{"formula": "Pt2SbP7F24", "sg": "R3m", "case": "(0001) face", "xc": "r²SCAN+rVV10", "surface energy [J/m2]": 0.1}
{"formula": "ordered Sn0.25Ge0.75Se2O6", "sg": "R-3", "case": "(01-12) face", "xc": "r²SCAN+rVV10", "surface energy [J/m2]": 1.0}
{"formula": "W24N47Cl", "sg": "P1", "case": "(100) face", "xc": "r²SCAN", "remark": "perhaps lowered by a distortion", "surface energy [J/m2]": 1.3}
{"formula": "MoAg2O4", "sg": "Fddd", "case": "(001) face", "xc": "r²SCAN", "surface energy [J/m2]": 0.3}